Computed values

Ca2Ge3O8 (space group C2/m), Ca vacancy, in the growth that favours it most by r²SCAN with HSE06 band edges (remark: further charges may be stable) -> formation energy with Fermi level at valence band top (charge +4) 1.91 eV, formation energy with Fermi level at valence band top (charge +3) 1.81 eV, formation energy with Fermi level at valence band top (charge +2) 2.43 eV
LaSrN4 (space group C2) by DFT-r2SCAN -> daylight through a 10 nm film 76 %
GaRhCoY2 (space group Imm2) by r²SCAN with spin–orbit coupling -> orbital moments (spins along c, Y) -0.005 μB
La2AgSi2 (space group C2/m) by DFT-r2SCAN -> energy above hull 22 meV/atom, cohesive energy 4.69 eV/atom, states at Fermi level 0.19 per eV per atom, unenhanced Sommerfeld coefficient 2.25 mJ/(mol K²), density 5.97 g/cm³
Sr2Ba3As3 (space group P6_3/mcm) by DFT-HSE06 -> calculated band gap 0.8 eV
AlInSrTe4 (space group P4/nbm) by HSE06 with spin–orbit coupling -> undoped Seebeck coefficient (a, 600 K) -541 μV/K, undoped Seebeck coefficient (c, 600 K) -696 μV/K
RuFe3 (space group Pmmn) by r²SCAN with spin–orbit coupling -> magnetic anisotropy constant 0.50 MJ/m³, magnetic anisotropy energy 0.052 meV per magnetic atom
Pt5AgP (space group P4/mmm) by DFT-r2SCAN -> width of hyperbolic range 0.00 eV
Ga2PtIrNi2Ti2 (space group Pm) by DFT-r2SCAN -> states at Fermi level with spin-orbit coupling 0.61 per eV per atom
PtIrRhTa (space group Pmmm), Mössbauer signal from 193Ir nuclei by DFT-r2SCAN -> quadrupole splitting (Ir) -0.74 mm/s, field gradient Vzz (Ir) -4.30 ×10²¹ V/m², field gradient's asymmetry (Ir) 0.87
Tl3Fe2Cl9 (space group P-3m1) by r²SCAN with spin–orbit coupling -> orbital moments (spins along c, Fe) 0.033 μB, orbital moments (spins along a, Fe) 0.031 μB
CuRb3O2 (space group P2_1/c), mobile holes (h⁺) by r²SCAN with spin–orbit coupling (remark: The undoped crystal's own electrons and holes change the coefficient by 10 μV/K or more up to 10¹⁸ per cm³ at 900 K, and the second set's often at heavier doping and lower temperature too. Those values hang on the gap, and on giving electrons and holes the same relaxation time. r2SCAN usually makes a gap too narrow. HSE06 gives these bands a gap of 3.05 eV; The holes are so heavy that they may hop rather than move in bands, which the calculation assumes) -> highest power factor over relaxation time (300 K) 1.4 ×10¹⁰ W/(m K² s), highest power factor over relaxation time (600 K) 1.3 ×10¹⁰ W/(m K² s), highest power factor over relaxation time (900 K) 1.2 ×10¹⁰ W/(m K² s)
FeBa2O4 (space group I4/mmm) by DFT-r2SCAN -> mean spins with what they induce (Fe) 3.94 μB
ZnAuNb (space group I4mm) by DFT-r2SCAN -> field gradient Vzz (Au) -7.75 ×10²¹ V/m², field gradient's asymmetry (Au) 0.00
vacancy-ordered double perovskite PtCs2I6 by HSE06 with spin–orbit coupling -> undoped conductivity over relaxation time (600 K) 0.00049 ×10¹⁸ per Ω m s, undoped conductivity over relaxation time (900 K) 0.026 ×10¹⁸ per Ω m s
HgCsF4 (space group C2/c) by DFT-r2SCAN -> field gradient Vzz (Hg) 15.5 ×10²¹ V/m², field gradient's asymmetry (Hg) 0.74
InScSe2 (space group R-3m), conduction electrons by HSE06 with spin–orbit coupling -> Seebeck coefficient at 600 K (doping 1e+18 per cm³) -145 μV/K
PdOsLu2 (space group P4/mmm), Mössbauer signal from 189Os nuclei by DFT-r2SCAN -> quadrupole coupling (Os) 9.59 mm/s, field gradient Vzz (Os) 13.5 ×10²¹ V/m², field gradient's asymmetry (Os) 0.00
Ho5Ir4Si10 (space group P4/mbm) by DFT-r2SCAN -> field gradient Vzz (Ir) -8.02 ×10²¹ V/m², field gradient's asymmetry (Ir) 0.61, quadrupole coupling size (Ir) 158 MHz, highest NQR line (Ir) 84.0 MHz
Ru2MnV3 (space group P4/mmm) by r²SCAN with spin–orbit coupling -> magnetic anisotropy constant -0.40 MJ/m³, magnetic anisotropy energy -0.050 meV per magnetic atom
Sn3Au2Sc3 (space group P-62m) by DFT-r2SCAN -> field gradient Vzz (Au) 8.02 ×10²¹ V/m², field gradient's asymmetry (Au) 0.00
InAu6Ba2Ge (space group C2/m) by DFT-r2SCAN -> field gradient's asymmetry (Ge) 0.46
Au2Ca5Sb (space group I4/mcm) by DFT-r2SCAN -> field gradient Vzz (Au) -10.3 ×10²¹ V/m², field gradient's asymmetry (Au) 0.01, quadrupole coupling size (Au) 136 MHz, highest NQR line (Au) 68.0 MHz
Ni2Pd3 (space group C2/c) by DFT-r2SCAN -> mean Bader charge (Ni) 0.30 e, mean Bader charge (Pd) -0.20 e